DFT results

HCO on PF<sub>3</sub>/Ru(0001) at a precoverage of 2.9 PF<sub>3</sub>/nm², periodic surface cell of 1.02 square nanometres by rev-vdW-DF2 => net Bader charge of the adsorbate -0.55 e, work-function difference between the surface with and without the adsorbate -0.11 eV, highest adsorbate normal-mode frequency (harmonic approximation) 2925 1/cm